Y3Cu4Si4 (Immm) by r²SCAN => average phonon frequency of the Y atoms 160 cm⁻¹, average phonon frequency of the Cu atoms 142 cm⁻¹, average phonon frequency of the Si atoms 283 cm⁻¹
cubic holmium platinum antimonide (HoPtSb) (F-43m) by r²SCAN => average phonon frequency of the Ho atoms 123 cm⁻¹, average phonon frequency of the Pt atoms 94 cm⁻¹, average phonon frequency of the Sb atoms 135 cm⁻¹
tetragonal HfO2 (hafnium oxide) (P4_2/nmc) by r²SCAN => average phonon frequency of the Hf atoms 150 cm⁻¹, average phonon frequency of the O atoms 462 cm⁻¹
UCoGa5 (P4/mmm) by r²SCAN => average phonon frequency of the U atoms 117 cm⁻¹, average phonon frequency of the Co atoms 207 cm⁻¹, average phonon frequency of the Ga atoms 151 cm⁻¹
K2PbO3 (Pnma) by r²SCAN => average phonon frequency of the K atoms 130 cm⁻¹, average phonon frequency of the Pb atoms 125 cm⁻¹, average phonon frequency of the O atoms 336 cm⁻¹
C2H7N4SBr (P-1) by r2SCAN+rVV10 => average phonon frequency of the C atoms 943 cm⁻¹, average phonon frequency of the H atoms 1678 cm⁻¹, average phonon frequency of the N atoms 690 cm⁻¹, average phonon frequency of the S atoms 243 cm⁻¹, average phonon frequency of the Br atoms 75 cm⁻¹
monoclinic B2 Cd1 O5 Sr1 (C2/c) by r²SCAN => average phonon frequency of the Sr atoms 138 cm⁻¹, average phonon frequency of the Cd atoms 128 cm⁻¹, average phonon frequency of the B atoms 892 cm⁻¹, average phonon frequency of the O atoms 486 cm⁻¹
orthorhombic Sr2GeO4 (strontium orthogermanate) (Fddd) by r²SCAN => average phonon frequency of the Sr atoms 142 cm⁻¹, average phonon frequency of the Ge atoms 294 cm⁻¹, average phonon frequency of the O atoms 413 cm⁻¹
hexagonal Sr-Ga-Sn compound SrGaSn (P6_3/mmc) by r²SCAN => average phonon frequency of the Sr atoms 106 cm⁻¹, average phonon frequency of the Ga atoms 136 cm⁻¹, average phonon frequency of the Sn atoms 107 cm⁻¹
Cs4MnSe4 (Ccce) by r2SCAN+rVV10 => average phonon wavenumber 91 cm⁻¹, TD derived from the average phonon frequency 175 K, maximum phonon gap 81 cm⁻¹, ZPVE 17.0 meV/atom, gravimetric heat capacity at constant volume (298 K) 0.242 J g⁻¹ K⁻¹
Cu2Cr3GeS8 (R-3m) by r²SCAN => average phonon frequency of the Cu atoms 142 cm⁻¹, average phonon frequency of the Cr atoms 229 cm⁻¹, average phonon frequency of the Ge atoms 158 cm⁻¹, average phonon frequency of the S atoms 274 cm⁻¹
tetragonal Bi1 Ca4 O1 P1 (I4mm) by r²SCAN => average phonon frequency of the Ca atoms 176 cm⁻¹, average phonon frequency of the Bi atoms 76 cm⁻¹, average phonon frequency of the P atoms 192 cm⁻¹, average phonon frequency of the O atoms 358 cm⁻¹